Calculations on Bi₆Ti₃WO₁₈ (space group P1) with r²SCAN yield a mass per unit volume of 8.44 g/cm^3, a formation energy with respect to competing phases of 0 meV atom⁻¹ and a crystal binding energy relative to isolated atoms of 5.25 eV atom⁻¹.
With r²SCAN, we obtain for SmErPt (space group Pnma) a mass per unit volume of 11.35 g/cm^3, a formation energy with respect to competing phases of -12 meV atom⁻¹ and a density of states at the Fermi energy of 0.87 per eV per atom.
Experiment gives AgInTe2 (I-42d) a cohesive energy of 2.68 eV per atom (heat of atomization). Experiment gives AgInTe2 (chalcopyrite, I-42d) a density of 6.08 g/cm³. Calculations on AgInTe2 (space group P-4m2) with r2SCAN+rVV10 yield a mass per unit volume of 5.94 g/cm^3 and a crystal binding energy relative to isolated atoms of 3.02 eV atom⁻¹.
Calculations on V₅Mn₆Ga (space group Immm) (non-spin-polarized) with r²SCAN yield a mass per unit volume of 7.76 g/cm^3, a crystal binding energy relative to isolated atoms of 3.89 eV atom⁻¹ and a density of states at the Fermi energy of 1.053 per eV per atom.
With HSEsol, we obtain for Be8SnSi8Sb15 (space group C2) a mass per unit volume of 4.88 g/cm^3 and a formation energy with respect to competing phases of 64 meV atom⁻¹.
Calculations on PrTi6As7O24 (space group P1) with r²SCAN yield a mass per unit volume of 4.58 g/cm^3 and a formation energy with respect to competing phases of 85 meV atom⁻¹.
With r²SCAN, we obtain for CrGeO₄ (space group I4₁md) a mass per unit volume of 5.58 g/cm^3, a formation energy with respect to competing phases of 26 meV atom⁻¹ and a crystal binding energy relative to isolated atoms of 5.10 eV atom⁻¹.
With r²SCAN, we obtain for Bi₃SbS₆ (space group P2₁/m) a mass per unit volume of 5.80 g/cm^3, a formation energy with respect to competing phases of 25 meV atom⁻¹ and a crystal binding energy relative to isolated atoms of 3.06 eV atom⁻¹.
With r²SCAN, we obtain for chalcopyrite BeGeN₂ a mass per unit volume of 4.95 g/cm^3, a formation energy with respect to competing phases of -158 meV atom⁻¹ and a crystal binding energy relative to isolated atoms of 5.07 eV atom⁻¹.
With r2SCAN+rVV10, we obtain for Hf₆Co₂₃ (space group Fm3̄m) a mass per unit volume of 10.96 g/cm^3, a formation energy with respect to competing phases of -26 meV atom⁻¹, a crystal binding energy relative to isolated atoms of 5.56 eV atom⁻¹ and a density of states at the Fermi energy of 0.70 per eV per atom.
With r2SCAN+rVV10, we obtain for T2-MgAl₂C₂ a mass per unit volume of 2.99 g/cm^3, a formation energy with respect to competing phases of -40 meV atom⁻¹ and a crystal binding energy relative to isolated atoms of 5.14 eV atom⁻¹.
Calculations on Pd15WSe32 (space group P-1) with r²SCAN yield a mass per unit volume of 7.17 g/cm^3, a formation energy with respect to competing phases of 64 meV atom⁻¹, a crystal binding energy relative to isolated atoms of 3.41 eV atom⁻¹ and a density of states at the Fermi energy of 0.17 per eV per atom.
With r²SCAN, we obtain for Nd2HgO4 (space group C2/m) a mass per unit volume of 7.85 g/cm^3 and a formation energy with respect to competing phases of -70 meV atom⁻¹.
With r²SCAN, we obtain for LaGaTe2 (space group Cmcm) a mass per unit volume of 5.77 g/cm^3, a formation energy with respect to competing phases of 41 meV atom⁻¹, a crystal binding energy relative to isolated atoms of 4.08 eV atom⁻¹ and a density of states at the Fermi energy of 0.08 per eV per atom.
Calculations on Cu₂CoO₄ (space group Fd3̄m) with r2SCAN+U yield a mass per unit volume of 5.91 g/cm^3, a formation energy with respect to competing phases of 19 meV atom⁻¹ and a density of states at the Fermi energy of 0.06 per eV per atom.
Calculations on RbLaW₂O₈ (space group C2/m) with r²SCAN yield a mass per unit volume of 6.77 g/cm^3, a formation energy with respect to competing phases of -25 meV atom⁻¹ and a crystal binding energy relative to isolated atoms of 6.38 eV atom⁻¹.
With r2SCAN+U, we obtain for CaZn₈Fe₃(PO₄)₈ (space group P1̄) a mass per unit volume of 3.85 g/cm^3 and a formation energy with respect to competing phases of 10 meV atom⁻¹.
With r²SCAN, we obtain for SrHf₄₄B₉₀ (space group Cmmm) a mass per unit volume of 11.02 g/cm^3, a formation energy with respect to competing phases of 23 meV atom⁻¹, a crystal binding energy relative to isolated atoms of 7.25 eV atom⁻¹ and a density of states at the Fermi energy of 0.07 per eV per atom.
Calculations on Nb₂PtTe₆ (space group C2/m) with optB86b-vdW yield a mass per unit volume of 7.88 g/cm^3, a formation energy with respect to competing phases of 45 meV atom⁻¹ and a density of states at the Fermi energy of 0.21 per eV per atom.
Calculations on Ca₅Sb₃ (space group P6₃/mcm) with r2SCAN+rVV10 yield a mass per unit volume of 3.85 g/cm^3, a formation energy with respect to competing phases of 10 meV atom⁻¹, a crystal binding energy relative to isolated atoms of 3.62 eV atom⁻¹ and a density of states at the Fermi energy of 0.10 per eV per atom.
Calculations on CsBSe₃ (space group P2₁/c) with r²SCAN yield a mass per unit volume of 4.25 g/cm^3, a formation energy with respect to competing phases of -8 meV atom⁻¹ and a crystal binding energy relative to isolated atoms of 3.59 eV atom⁻¹.
With r2SCAN+rVV10, we obtain for In₄Te₃ (space group Pnnm) a mass per unit volume of 6.22 g/cm^3, a formation energy with respect to competing phases of -1 meV atom⁻¹ and a crystal binding energy relative to isolated atoms of 2.96 eV atom⁻¹.
Experimentally, BiMn2O5 (Pbam) has a density of 7.133 g/cm³ (pycnometry). With r²SCAN, we obtain for BiMn2O5 (space group Pbam) a mass per unit volume of 7.17 g/cm^3, a formation energy with respect to competing phases of -62 meV atom⁻¹ and a crystal binding energy relative to isolated atoms of 4.74 eV atom⁻¹.
With r²SCAN, we obtain for Y₂Ag₅ (space group Ibam) a mass per unit volume of 8.06 g/cm^3, a formation energy with respect to competing phases of 50 meV atom⁻¹, a crystal binding energy relative to isolated atoms of 3.46 eV atom⁻¹ and a density of states at the Fermi energy of 0.65 per eV per atom.